r2SCAN+rVV10 with HSE06 band edges gives NaCl(100)/CaIn2P2(10-12) a VBO (NaCl − CaIn2P2) of -4.42 eV and a CBO (NaCl − CaIn2P2) of 1.12 eV.
r2SCAN+rVV10 with HSE06 band edges gives Fm-3m CsF(100) on Fm-3m NaBr(100), fit 2 a VBO (CsF − NaBr) of -0.592 eV and a CBO (CsF − NaBr) of 1.42 eV.
r2SCAN+rVV10 with HSE06 band edges predicts that Pbcm TlF(100) on Pnma CsPbBr3(010) has a VBO (TlF − CsPbBr3) of -0.609 eV and a CBO (TlF − CsPbBr3) of 1.22 eV.
r2SCAN+rVV10 with HSE06 band edges gives trigonal Si3N4(10-10)/ZnSe(110) a VBO (Si3N4 − ZnSe) of -1.17 eV and a CBO (Si3N4 − ZnSe) of 2.63 eV.